Calculated properties

1. hydroxylated m-ZrO₂(001) at a bridging OH coverage of 7.5 nm⁻², Zr atom (in C6H18N3Zr; bonded to 3 N, and to 3 O of the surface) of the adsorbed product of the step O-H* + Zr(NMe2)4 → O-Zr(NMe2)3* + HNMe2, coverage 0.93 per nm²: HSE06 ΔSCF on r²SCAN+rVV10 geometries (remark: its lab check passed, but had no case like this; its calibration, in a metal, may not carry over; the product may have lower forms; less sure for a transition metal in a compound) Zr 3d5/2 BE (vs. E_vac of the adsorbate-free surface, one-point calibration to experiment) 185.65 eV